Crystal	Symmetry	Method	Result	measured
tetragonal copper indium ditelluride	I-42d, No. 122	r2SCAN+rVV10	heat of formation -0.33 eV atom⁻¹	formation enthalpy -107.1 kJ/mol, or -0.2775 eV/atom
Cs2Co2O5	R-3c	r²SCAN	magnetization M 0.00 μB per atom	-